Simulation summary

Formula  System  Method  Remark  Result
organosilicate glass (SiCOH) in porous form (methyl:Si = 2:3, cell formula Si27C18O45H54)  one Ne atom, at one cell's bottleneck, centred 2.72 Å from the nearest atom of the undisturbed glass, closest contact Ne to H 2.74 Å  transition-state theory on r2SCAN+rVV10  not checked against measurements; the glass is a bond-switching model; may be far too high, as there is hardly a barrier; the top is approximate, as no saddle converged; uncertain by an order of magnitude or more; a real film may be far more permeable  decadic logarithm of the gas permeability coefficient in mol·m⁻¹·s⁻¹·Pa⁻¹ for that cell at infinite dilution and 25 °C -11.6; decadic logarithm of the gas permeability coefficient in mol·m⁻¹·s⁻¹·Pa⁻¹ for that cell at infinite dilution and 200 °C -11.7; decadic logarithm of the gas permeability coefficient in mol·m⁻¹·s⁻¹·Pa⁻¹ for that cell at infinite dilution and 400 °C -11.8
amorphous SiO2 of low density  one HCl molecule  transition-state theory on PBE0-D3(BJ) on r2SCAN+rVV10 geometries  not checked against measurements; the glass is a bond-switching model; uncertain by an order of magnitude or more; a real film may be far more permeable; in some cells the top is approximate, as no saddle converged  log10 of the permeability coefficient in mol/(m·s·Pa) at infinite dilution and 200 °C, median over 5 simulation cells -14.9; log10 of the permeability coefficient in mol/(m·s·Pa) at infinite dilution and 400 °C, median over 5 simulation cells -14.9; log10 of the permeability coefficient in mol/(m·s·Pa) at infinite dilution and 900 °C, median over 5 simulation cells -14.8
hydrogenated amorphous carbon (a-C:H) with 36% H (modelled as C96H54)  one Ar atom  transition-state theory on r2SCAN+rVV10  not checked against measurements; the glass is a bond-switching model; uncertain by an order of magnitude or more; a real film may be far more permeable  log10 of the permeability coefficient in mol/(m·s·Pa) at infinite dilution and 25 °C, median over 5 simulation cells -49.2; log10 of the permeability coefficient in mol/(m·s·Pa) at infinite dilution and 200 °C, median over 5 simulation cells -36.2; log10 of the permeability coefficient in mol/(m·s·Pa) at infinite dilution and 400 °C, median over 5 simulation cells -29.5
hydrogenated amorphous silicon carbonitride (SiCN:H) with 39% H (modelled as Si36N22C28H54)  one CO2 molecule, at one cell's bottleneck, centred 1.96 Å from the nearest atom of the undisturbed glass, closest contact C to H 2.12 Å  transition-state theory on r2SCAN+rVV10  not checked against measurements; the glass is a bond-switching model; for the intact gas, which may also react with the glass; uncertain by an order of magnitude or more; a real film may be far more permeable  decadic logarithm of the gas permeability coefficient in mol·m⁻¹·s⁻¹·Pa⁻¹ for that cell at infinite dilution and 200 °C -18.9; decadic logarithm of the gas permeability coefficient in mol·m⁻¹·s⁻¹·Pa⁻¹ for that cell at infinite dilution and 400 °C -17.9
amorphous Si42C10O64 cell representing H-free SiOC with 9 at.% C  one Kr atom, at one cell's bottleneck, in a ring of 7 Si and 7 O atoms, centred 2.28 Å from the nearest atom of the undisturbed glass, closest contact Kr to O 2.65 Å  transition-state theory on r2SCAN+rVV10  not checked against measurements; the glass is a bond-switching model; uncertain by an order of magnitude or more; a real film may be far more permeable  decadic logarithm of the gas permeability coefficient in mol·m⁻¹·s⁻¹·Pa⁻¹ for that cell at infinite dilution and 200 °C -31.7; decadic logarithm of the gas permeability coefficient in mol·m⁻¹·s⁻¹·Pa⁻¹ for that cell at infinite dilution and 400 °C -26.5; decadic logarithm of the gas permeability coefficient in mol·m⁻¹·s⁻¹·Pa⁻¹ for that cell at infinite dilution and 900 °C -21.3
amorphous organosilicate dielectric (SiCOH) with a CH2 bridge fraction of 0.25 (model composition Si32C16O48H32)  one H2O molecule  transition-state theory on rev-vdW-DF2 on r2SCAN+rVV10 geometries  not checked against measurements; the glass is a bond-switching model; may hold only below about 10^4 Pa; uncertain by an order of magnitude or more; a real film may be far more permeable  log10 of the permeability coefficient in mol/(m·s·Pa) at infinite dilution and 25 °C, median over 5 simulation cells -19.1
amorphous SiOCN with 11% H (modelled as Si40O40N18C10H14)  one CH4 molecule  transition-state theory on r2SCAN on r2SCAN+rVV10 geometries  not checked against measurements; the glass is a bond-switching model; uncertain by an order of magnitude or more; a real film may be far more permeable  log10 of the permeability coefficient in mol/(m·s·Pa) at infinite dilution and 200 °C, median over 5 simulation cells -32.6; log10 of the permeability coefficient in mol/(m·s·Pa) at infinite dilution and 400 °C, median over 5 simulation cells -27.4
a-Si4O5N2  one HF molecule  transition-state theory on rev-vdW-DF2 on r2SCAN+rVV10 geometries  not checked against measurements; a learned potential made the glass; may hold only below about 10^3 Pa; for the intact gas, which may also react with the glass; uncertain by an order of magnitude or more; a real film may be far more permeable; in some cells the gas reacts beyond the saddle, or one of the path's saddles is unconfirmed, so the barrier may be too low, or the top is approximate, as no saddle converged  log10 of the permeability coefficient in mol/(m·s·Pa) at infinite dilution and 25 °C, median over 5 simulation cells -25.6
OH-containing amorphous SiO2 (OH/Si molar ratio 1/6, cell composition Si36O75H6)  one triplet O2 molecule, at one cell's bottleneck, in a ring of 7 Si and 7 O atoms, centred 2.12 Å from the nearest atom of the undisturbed glass, closest contact O to H 2.20 Å  transition-state theory on r2SCAN+rVV10  not checked against measurements; the glass is a bond-switching model; the search can miss sites where the gas takes an electron or reacts; uncertain by an order of magnitude or more; a real film may be far more permeable  decadic logarithm of the gas permeability coefficient in mol·m⁻¹·s⁻¹·Pa⁻¹ for that cell at infinite dilution and 25 °C -32.7; decadic logarithm of the gas permeability coefficient in mol·m⁻¹·s⁻¹·Pa⁻¹ for that cell at infinite dilution and 200 °C -26.3; decadic logarithm of the gas permeability coefficient in mol·m⁻¹·s⁻¹·Pa⁻¹ for that cell at infinite dilution and 400 °C -23.0
OSG (SiCOH) with one methyl group per three Si atoms (modeled as Si30C10O55H30)  one HCl molecule  transition-state theory on PBE0-D3(BJ) on r2SCAN+rVV10 geometries  not checked against measurements; the glass is a bond-switching model; may hold only below about 10^5 Pa; uncertain by an order of magnitude or more; a real film may be far more permeable; in some cells one of the path's saddles is unconfirmed, so the barrier may be too low, or the top is approximate, as no saddle converged, or what the saddle joins is unconfirmed, or a lower path may be missing  log10 of the permeability coefficient in mol/(m·s·Pa) at infinite dilution and 25 °C, median over 5 simulation cells -23.4